Within r2SCAN, AcAlSeO6 (P312) is found to have a Se–O nearest-neighbor distance of 1.81 angstrom, an Al–O nearest-neighbor distance of 1.90 angstrom and an Ac–O nearest-neighbor distance of 2.52 angstrom.
thallium calcium uranium sulfide (Tl3Ca2US6) (C2/m) was studied in r2SCAN+rVV10, where its U–S nearest-neighbor distance equals 2.62 angstrom, its Ca–S nearest-neighbor distance equals 2.82 angstrom and its Tl–S nearest-neighbor distance equals 3.15 angstrom.
Within r2SCAN, DyNiIn intermetallic (P-62m) is found to have a Ni–In nearest-neighbor distance of 2.65 angstrom and a Dy–Ni nearest-neighbor distance of 2.92 angstrom.
Within r2SCAN, TiRuRhZn intermetallic (P4mm) is found to have a Ti–Ru nearest-neighbor distance of 2.59 angstrom and a Rh–Zn nearest-neighbor distance of 2.61 angstrom.
Within r2SCAN, ordered Ta0.25Nb0.75VO5 (Pm) is found to have a V–O nearest-neighbor distance of 1.68 angstrom, a Nb–O nearest-neighbor distance of 1.89 angstrom and a Ta–O nearest-neighbor distance of 1.92 angstrom.
cesium zinc titanium chloride (CsZnTiCl6) (C2) was studied in r2SCAN+U+rVV10, where its Ti–Cl nearest-neighbor distance equals 2.42 angstrom, its Zn–Cl nearest-neighbor distance equals 2.43 angstrom and its Cs–Cl nearest-neighbor distance equals 3.42 angstrom.
chromium vanadium oxide (CrV2O6) (P-1) was studied in r2SCAN+U, where its V–O nearest-neighbor distance equals 1.68 angstrom and its Cr–O nearest-neighbor distance equals 1.93 angstrom.
C15H15NO8 (P-1) was studied in r2SCAN+rVV10, where its H–O nearest-neighbor distance equals 0.98 angstrom, its C–H nearest-neighbor distance equals 1.08 angstrom, its C–O nearest-neighbor distance equals 1.21 angstrom, its O–N nearest-neighbor distance equals 1.23 angstrom and its dNN(C–C) equals 1.34 angstrom.
Within r2SCAN+rVV10, SrHPO3·H2O (P2_1/c) is found to have a H–O nearest-neighbor distance of 0.98 angstrom, a H–P nearest-neighbor distance of 1.41 angstrom, a P–O nearest-neighbor distance of 1.52 angstrom and a Sr–O nearest-neighbor distance of 2.48 angstrom.
Within r2SCAN, Ti2TaZn intermetallic (P4/mmm) is found to have a dNN(Ta–Ta) of 2.79 angstrom, a dNN(Ti–Ti) of 2.79 angstrom and a dNN(Zn–Zn) of 2.79 angstrom.
Within r2SCAN, Mn3Ir (P4/mmm) is found to have a Mn–Ir nearest-neighbor distance of 2.68 angstrom and a dNN(Mn–Mn) of 2.68 angstrom.
CaBi2PuO8 (Cmmm) was studied in r2SCAN, where its Pu–O nearest-neighbor distance equals 2.01 angstrom, its Bi–O nearest-neighbor distance equals 2.18 angstrom and its Ca–O nearest-neighbor distance equals 2.29 angstrom.